DFT results

Q: What does HSE06 give for a Si vacancy with added 3 H near the interface of nitrided SiO2 on 4H-SiC(11-20) (2.2 Å into the 4H-SiC from interface 1) (remark: one site in one model; a metastable level; the defect moves or rebonds away from this site; includes a wider rearrangement of the stack; its depth differs with its charge; this method missed its lab check)?
A: The defect level (+3/+2) above E$_V$ of 4H-SiC is 0.51 eV.